Computed values

- LaCe7 (Fm-3m): DFT-PBEsol energy of mixing from Ce and La in the Fm-3m structure 38.72 meV/atom, density of states within about 0.4 eV of the Fermi level 2.731 states/eV per atom, highest zone-centre vibration of the computed cell 139.3 cm⁻¹